Calculations on LaRh2NiGa4 [No. 166] with r²SCAN+rVV10 yield a DOS within ~0.2 eV of EF of 0.438 states/eV per atom.
With OFR2, we obtain for a (001)-oriented film of Ag8Zn2Ga (thickness ≈ 12 Å, indices referred to the ordered cell, Au substituted for the outermost Ag) a DOS within ~0.2 eV of EF of 0.350 states/eV per atom.
With GGA-PBEsol, we obtain for the (101) surface of V4WRu [No. 123] (film thickness 11.3 Å) a DOS within ~0.2 eV of EF of 0.867 states/eV per atom.
With r²SCAN-L, we obtain for BaMgCu [P4/nmm] a DOS within ~0.2 eV of EF of 0.779 states/eV per atom.
Calculations on Np2Ni2In [P4/mbm] with PBEsol+SOC (remark: not the ground state) yield a DOS within ~0.2 eV of EF of 2.523 states/eV per atom, a largest local spin magnetic moment μ_spin of 2.979 Bohr magnetons and a maximum absolute m_orb over all atomic sites of 2.920 Bohr magnetons.
Calculations on the (001) surface of HoTiGe [No. 129] (film thickness 7.6 Å) with r²SCAN (remark: doubtful: the cell isn't fully relaxed) yield a DOS within ~0.2 eV of EF of 1.769 states/eV per atom, a spin polarization near the Fermi level of -82.04 % and a largest local spin magnetic moment μ_spin of 3.805 Bohr magnetons.
With GAM, we obtain for the (100) surface of VNbO4 [No. 35] (film thickness 9.9 Å) a DOS within ~0.2 eV of EF of 0.429 states/eV per atom, a spin polarization near the Fermi level of 46.85 % and a largest local spin magnetic moment μ_spin of 2.063 Bohr magnetons.
With DFT-LDA, we obtain for the (100) surface of Co2PtSi2 [No. 127] (film thickness 9.9 Å) a DOS within ~0.2 eV of EF of 0.765 states/eV per atom, a spin polarization near the Fermi level of -3.96 % and a largest local spin magnetic moment μ_spin of 0.650 Bohr magnetons.
Calculations on the (0001) surface of rhombohedral Ni3Se2 [No. 155] (film thickness 9.5 Å) with HSE yield a DOS within ~0.2 eV of EF of 0.498 states/eV per atom.
Calculations on the (11-20) surface of YAuSi [No. 187] (film thickness 6.4 Å) with r²SCAN yield a DOS within ~0.2 eV of EF of 0.502 states/eV per atom.
With GGA-PBEsol, we obtain for the (101) surface of CaNi4Si2 [I4/mcm] (12.7 Å film) a DOS within ~0.2 eV of EF of 0.583 states/eV per atom.
Calculations on the (001) surface of HfNb2Ge [No. 63] (film thickness 8.1 Å) with GGA-PBEsol yield a DOS within ~0.2 eV of EF of 0.929 states/eV per atom.